Computed values

[HSE06+D3(BJ)] ordered Ta₀.₂₅Nb₀.₇₅S₂ (R3̄m): mean density of states in a window of roughly ±0.4 eV centred on E_F = 0.434 states/eV per atom
[MACE-MPA-0 (machine-learned potential)] CoFeSi (Pnma): mean atomic volume = 11 Å³/atom
[r²SCAN+SOC] CuAg₂ (P3m1): mean density of states in a window of roughly ±0.4 eV centred on E_F = 0.263 states/eV per atom
[rev-vdW-DF2] MoNb₅Ti₂ (I4/mmm), (100)-oriented surface, 6.8 Å film: calculated band gap E_g = 0.0 eV
[SCAN+rVV10] GaZnBa (P6̄m2): mean density of states in a window of roughly ±0.4 eV centred on E_F = 0.782 states/eV per atom
[HISS] Ti5ZnGa2 (I4/mmm), (100) surface, 6.0 Å film: mean density of states in a window of roughly ±0.2 eV centred on E_F = 0.471 states/eV per atom
[PBEsol] InZnPS (R3m): mean atomic volume = 23 Å³/atom
[r2SCAN] InGaAl5P7 (R3m), neutral P vacancy (site 4 of 7), 42-atom cell, from the pure elements: energy of formation = 4.7 eV